Simulation summary

Task: estimate the hybrid DFT (HSE06) result for a S interstitial defect (S$_\text{i}$) in α-Al$_2$O$_3$ [R-3c, rhombohedral] (at the global minimum of its migration energy profile) (remark: a rival form or path lies close; not checked against measurements).
Answer: relaxation volume ΔV$_{rel}$ of the -2 charge state, Fermi energy at the valence band edge 25.2 Å³ and defect relaxation volume in charge state -2 at E$_F$ = E$_{CBM}$ 8.8 Å³

Q: What does DFT (PBEsol) give for Ru at the Ti position (RuTi) in N1 Ti1 (remark: not checked against measurements)?
A: The Ω$_{rel}$ is 0.6 Å³, the dE_f/dε for biaxial strain in the (001) plane, tension positive is -17 meV/% and the formation energy change per unit tensile strain under [100] uniaxial stress is -7 meV/%.

Task: estimate the DD-r2SCAN result for a F–H defect pair (F$_\text{O}$–H$_\text{i}$) in α-BeO (minimum-energy configuration at every charge state) (remark: the pair may not be bound; not checked against measurements).
Answer: relaxation volume ΔV$_{rel}$ of the +2 charge state, Fermi energy at the valence band edge 7.1 Å³, defect relaxation volume in charge state +2 at E$_F$ = E$_{CBM}$ 23.4 Å³, biaxial strain coefficient of the formation energy ((001) plane, tensile strain positive) in charge state +2, Fermi energy at the valence-band maximum -41 meV/%, strain derivative of the defect formation energy for uniaxial stress along [100] (tensile strain positive), charge state +2, E$_F$ at the VBM, minimum over defect orientations -29 meV/% and maximum strain derivative of the defect formation energy over orientations, uniaxial tension along [100], charge state +2, Fermi level at the VBM -9 meV/%

Q: What does DFT (r2SCAN) give for a Li interstitial defect (Li$_\text{i}$) in N2 O1 Si2 [Cmc2$_1$, orthorhombic] (at the global minimum of its migration energy profile) (remark: not checked against measurements)?
A: The relaxation volume ΔV$_{rel}$ of the +1 charge state, Fermi energy at the valence band edge is -7.6 Å³ and the defect relaxation volume in charge state +1 at E$_F$ = E$_{CBM}$ is 3.1 Å³.